According to r2SCAN with HSE06 band edges, an In monovacancy in Ba8In8O19 (space group Cm, #8) (2a site (0.75, 0, 0.33), most favorable growth conditions for the defect) (remark: further charges may be stable) has an energy of defect formation with the Fermi level at the gap centre of 4.00 eV.
At the r2SCAN+rVV10 with HSE06 band edges level, Br at the Se position in BiAl2Se4 (space group P4/nnc, #126) (at the chemical potential limit most favorable to the defect) shows an energy of defect formation with the Fermi level at the gap centre of 0.63 eV.
According to HSE06 hybrid DFT, a (001)-oriented surface of Ba2ZnO3 (space group C2/c, #15) (O termination above Ba, from the bulk band edges) has an E_vac − E_VBM of 5.09 eV.
At the r2SCAN meta-GGA level, a randomly mixed alloy of CaSrO (Ca content 10.8%) (space group Fm-3m, #225) shows an E_f of -2.99 eV per atom.
According to r2SCAN with HSE06 band edges, a native Ag interstitial in triclinic disilver dimolybdate (remark: further charges may be stable) has a ZPL (h⁺ capture at q = 0) of 2.60 eV, a lattice relaxation energy for hole capture by the 0 charge state of 0.52 eV, an avg. phonon energy (h⁺ capture at q = 0) of 69 meV, a classical barrier height Eb for nonradiative h⁺ capture at q = 0 of 2.06 eV, an emission peak energy for radiative hole capture in charge state 0 of 2.08 eV and a free-to-bound emission linewidth at room temperature (hole capture in charge state 0) of 0.48 eV.
At the HSE06 hybrid DFT level, Ge at the La position in A-lanthanum(III) oxide shows a net spin magnetic moment ms at defect charge +1 of 0 μ_B, a net spin magnetic moment ms at defect charge -1 of 0 μ_B and a net spin magnetic moment ms at defect charge -3 of 0 μ_B.
At the r2SCAN meta-GGA level, dilute Sc at the Ta position in eta-Ta2N3 (remark: Another defect let the crystal relax to a form that is 3 meV per atom lower, so the crystal may be unstable, though in a metal so small a gain may come from the sampling of k-points; with a chemical potential of -1.7 eV for the replaced atom) shows a dissolution energy from the elemental solute of -2.80 eV.
At the r2SCAN meta-GGA level, a neutral B monovacancy in LaRu2Al2B (space group P4/mmm, #123) (in the boron-rich limit) shows a formation energy before geometry optimization of 2.40 eV and a total magnetic moment change ΔM of 0.0 μ_B.
At the HSE06 hybrid DFT level, C at the N position in wurtzite aluminium nitride (space group P6_3mc, #186) (remark: C_N(+4) may not be converged) shows a metastable (4+/3+) transition level above the valence band of 0.43 eV and a metastable (4+/3+) transition level below the conduction band of 5.16 eV.
At the r2SCAN+rVV10 level, a (01-18)-oriented surface of CdAlSbS (space group R3m, #160) (half a plane of AlSb termination above CdS) shows an average surface energy of 0.76 J/m2 and a mean tensile surface stress τ (in-plane average) of 0.6 N/m.
At the r2SCAN+U+rVV10 level, a (010)-oriented surface of C4H6Mn2O6 (space group P2_1/c, #14) (O (out of H2O) termination above 2 H (out of H2O), O, C, Mn, C, HO, HO, C, Mn, C, O, H2O, H2O and O) shows a calculated Eg(surface) of 3.31 eV.
At the r2SCAN+rVV10 level, the (110) surface of CuInTe2 (space group I-42d) (ending in Te over CuIn) shows a surface formation energy of 0.47 J/m2.